r2SCAN meta-GGA run on Ir3CuAl4 (Pmmm) finished: density = 11.63 g/cm³, mean distance to the nearest neighbour = 2.582 Å, lattice constant a = 2.949 Å, lattice constant b = 4.251 Å, lattice constant c = 8.521 Å, mean distance from the Ir site to its 8 nearest neighbours = 2.591 Å
r2SCAN meta-GGA run on MnCr2SiSe6 (R3), (0001) in-plane biaxial strain of -1% finished: net magnetic moment = 1.10 μB per atom